Simulation summary

With PET-OMat-S (machine-learned potential), we obtain for cubic AuCr₂Se₄ [Fd3̄m] a formation energy from the elements of -0.4 eV per atom.
Calculations on monoclinic ordered Sr₀.₅Ca₀.₅Sn₀.₇₅Ge₀.₂₅N [Pm] with MS-B86bl (remark: doubtful: it includes the strain energy of another functional's geometry) yield a formation energy from the elements of -0.4 eV per atom.
With DFT (LDA), we obtain for orthorhombic Mn₂N₃Pb [Cmcm] (remark: doubtful: it includes the strain energy of another functional's geometry) a formation energy from the elements of -0.3 eV per atom.
Calculations on Y4AuAsSe2 [P2/m] with DFT (r2SCAN) yield a formation energy from the elements of -1.7 eV per atom.
Calculations on MnAuIn [I4mm] with rMS-RPBEl (remark: doubtful: it includes the strain energy of another functional's geometry) yield a formation energy from the elements of -0.1 eV per atom.
With DFT (r2SCAN), we obtain for Nb2Co2GaBi [I-42d] a formation energy from the elements of -0.2 eV per atom.
Calculations on monoclinic Ca₆SSe₃Te₂ [C2/m] with hybrid DFT (HSE06) yield a formation energy from the elements of -2.1 eV per atom.
With SevenNet-l3i5 (machine-learned potential), we obtain for tetragonal Al₅Mn₂V [I4/mmm] a formation energy from the elements of -0.3 eV per atom.
Calculations on In5Al3P4Sb4 [R3m] with PBEsol+D3(BJ) (remark: doubtful: it includes the strain energy of another functional's geometry) yield a formation energy from the elements of -0.1 eV per atom.
With DFT (LDA), we obtain for rhombohedral Cr₄Mo [R3̄m] (remark: doubtful: it includes the strain energy of another functional's geometry) a formation energy from the elements of 0.1 eV per atom.
With mBEEF, we obtain for rhombohedral Pt₃S₅Se [R3] (remark: doubtful: it includes the strain energy of another functional's geometry) a formation energy from the elements of -0.4 eV per atom.
With hybrid DFT (HSE06), we obtain for monoclinic ordered W₀.₂₅Mo₀.₇₅S₁.₇₅Te₀.₂₅ [Pm] (remark: doubtful: it includes the strain energy of another functional's geometry) a formation energy from the elements of -0.8 eV per atom.
With DFT (r2SCAN), we obtain for rhombohedral In₃S₆Sc [R3̄] a formation energy from the elements of -1.1 eV per atom.
Calculations on In4AlN3As2 [Cm] with PET-OMAD-S (machine-learned potential) yield a formation energy from the elements of -0.1 eV per atom.
With r2SCAN-L, we obtain for monoclinic Ag₂CuIn₄ [C2/m] (remark: doubtful: it includes the strain energy of another functional's geometry) a formation energy from the elements of 0.0 eV per atom.
Calculations on polar orthorhombic O₂Zr with SevenNet-0 (machine-learned potential) yield a formation energy from the elements of -3.4 eV per atom. Experiment gives O2Zr (α, P21/c) a formation enthalpy of -1097.5 kJ/mol (298 K).
With DFT (r2SCAN), we obtain for tetragonal Fe₆GeMn [P4/mmm] (remark: doubtful: it includes the strain energy of another functional's geometry) a formation energy from the elements of 0.1 eV per atom.
With MS1, we obtain for trigonal CaH₂Se₂ [P3̄m1] (remark: doubtful: it includes the strain energy of another functional's geometry) a formation energy from the elements of -0.8 eV per atom.
Calculations on monoclinic Ce₂GeIr [P2₁/m] with DFT-PBEsol yield a formation energy from the elements of -0.7 eV per atom.
Calculations on In4AlAsSb4 [R3m] with DFT-PBEsol yield a formation energy from the elements of -0.1 eV per atom.
Calculations on monoclinic Co₂MoTa [P2₁/m] with MACE-MPA-0 (machine-learned potential) yield a formation energy from the elements of -0.1 eV per atom.
Calculations on BeZn3Te4 [I-42m] with DFT-PBEsol yield a formation energy from the elements of -0.4 eV per atom.
With DFT (r2SCAN), we obtain for tetragonal GeLi₂Se₄Sr [I4̄2m] a formation energy from the elements of -1.3 eV per atom.
With hybrid DFT (HSE06), we obtain for tetragonal InPd₂Zr [P4/mmm] a formation energy from the elements of -0.8 eV per atom.
Calculations on tetragonal ordered Hg₀.₅Cd₀.₅S₀.₅Te₀.₂₅Se₀.₂₅ [P4/mmm] with hybrid DFT (HSE06) yield a formation energy from the elements of -0.2 eV per atom.
With DFT-PBEsol, we obtain for trigonal MnNi₂ [P3̄m1] (remark: not the ground state) a formation energy from the elements of 0.1 eV per atom.
With PET-OMat-S+D3(BJ) (machine-learned potential), we obtain for monoclinic CdCl₂H₈N₄ [C2/m] a formation energy from the elements of -0.5 eV per atom.
With OFR2, we obtain for tetragonal FeRu₃Si₅W [P4mm] (remark: doubtful: it includes the strain energy of another functional's geometry) a formation energy from the elements of -0.4 eV per atom.
Calculations on Ga2Al4Sb5As [Cm] with DFT-PBEsol yield a formation energy from the elements of -0.1 eV per atom.
With DFT (r2SCAN), we obtain for orthorhombic Mg₃NiO₄ [Cmmm] a formation energy from the elements of -2.5 eV per atom.
Calculations on TlGeTe3 [P21/m] with PET-OMat-S (machine-learned potential) yield a formation energy from the elements of 0.0 eV per atom.
With DFT (r2SCAN), we obtain for orthorhombic In₅Sc₃ [Cmmm] a formation energy from the elements of -0.5 eV per atom.